Cs2HgCoCl6 (space group Fm-3m)
functional: r2SCAN+U+rVV10
total magnetic moment per atom: 0.00 μ_B/atom

Fe₁₄CoNi (space group Cmmm, no. 65)
functional: r2SCAN
total magnetic moment per atom: 2.50 μ_B/atom

Cd₃Mn₂Te₅ (space group I4̄m2, no. 119)
functional: r2SCAN+rVV10
total magnetic moment per atom: 0.00 μ_B/atom

ordered K₁.₅Li₀.₅PaSe₃ (space group C2/m, no. 12)
functional: r2SCAN+rVV10
total magnetic moment per atom: 0.00 μ_B/atom

Ba6P3S (space group P21/c)
functional: r2SCAN+rVV10
total magnetic moment per atom: 0.10 μ_B/atom

thiospinel Co₂MnS₄
functional: r2SCAN
total magnetic moment per atom: 0.00 μ_B/atom

GeNb3O6 (space group P63/mcm)
functional: r2SCAN
total magnetic moment per atom: 0.00 μ_B/atom

CrAl (space group P4/nmm, no. 129)
functional: r2SCAN
total magnetic moment per atom: 0.00 μ_B/atom

Sr₄ScRh₂O₉ (space group P321, no. 150)
functional: r2SCAN
total magnetic moment per atom: 0.00 μ_B/atom

Cu₁₁Mg₄O₁₅ (space group Pm, no. 6)
functional: r2SCAN
total magnetic moment per atom: 0.00 μ_B/atom

GaUI₆ (space group C2/m, no. 12)
functional: r2SCAN+rVV10
total magnetic moment per atom: 0.00 μ_B/atom

CoRu₂Ir₃ (space group P2₁/m, no. 11)
functional: r2SCAN
total magnetic moment per atom: 0.00 μ_B/atom